1. ordered Sc0.25In0.75N (space group #215): DFT (LDA) lowest optical phonon at the zone centre (negative if imaginary) 114.7 cm⁻¹
2. VNi2Si2 (space group #139): DFT-HSE06 lowest optical phonon at the zone centre (negative if imaginary) 131.8 cm⁻¹
3. Mg4IrCu (space group I422), at 5 GPa: DFT-PBEsol lowest optical phonon at the zone centre (negative if imaginary) 117.1 cm⁻¹
4. CdBe4S2Se3 (space group #44): PET-MAD-S 1.6 (machine-learned potential) lowest optical phonon at the zone centre (negative if imaginary) 50.93 cm⁻¹
5. hexagonal gallium(II) sulfide, strained +3.38% in shear between [1-100] and [11-20]: r2SCAN+D3(BJ) lowest optical phonon at the zone centre (negative if imaginary) 20.50 cm⁻¹
6. NiZrO3 (space group #148), under biaxial strain of +1% in the (10-10) plane: DFT-HSE06 lowest optical phonon at the zone centre (negative if imaginary) 164.2 cm⁻¹
7. Sn5Ge2Si3 (space group Imm2): MACE-MPA-0 (machine-learned potential) lowest optical phonon at the zone centre (negative if imaginary) 27.23 cm⁻¹
8. ordered NbW0.5Mo0.5C2 (space group #156): DFT-PBEsol lowest optical phonon at the zone centre (negative if imaginary) 107.9 cm⁻¹, resistivity from phonons at 300 K (in the basal plane) 20.55 μΩ cm, resistivity from phonons at 300 K (along c) 93.94 μΩ cm, electron-phonon coupling constant λ 0.507, electrons' mean free path at 300 K 5.209 nm
9. Ta2IrCo5 (space group #38): DFT-PBEsol lowest optical phonon at the zone centre (negative if imaginary) 100.4 cm⁻¹, electron-phonon coupling constant λ 0.203, electrons' mean free path at 300 K 8.985 nm
10. PtGeSi (space group #44): PET-OMat-S (machine-learned potential) lowest optical phonon at the zone centre (negative if imaginary) -58.64 cm⁻¹
11. LaAg2GeSi (space group I4mm), +2.4% biaxial strain in the (001) plane, other dimensions held: HISS lowest optical phonon at the zone centre (negative if imaginary) 77.67 cm⁻¹
12. LiBa2TiO6 (space group Fm-3m): DFT-PBEsol lowest optical phonon at the zone centre (negative if imaginary) 112.4 cm⁻¹
13. BaPtSe (space group P63/mmc): DFT-PBEsol lowest optical phonon at the zone centre (negative if imaginary) 49.75 cm⁻¹
14. SiSe2 (space group Ibam), at 8 GPa: r2SCAN+D3(BJ) lowest optical phonon at the zone centre (negative if imaginary) 101.3 cm⁻¹
15. BaSrCrTaO6 (space group #216), at 4 GPa: DFT-PBEsol (remark: not the ground state) lowest optical phonon at the zone centre (negative if imaginary) 70.51 cm⁻¹
16. B19 TiPt (space group #51), ε_biax = +2% in the (001) plane, all other strains zero: DFT-r2SCAN lowest optical phonon at the zone centre (negative if imaginary) 63.58 cm⁻¹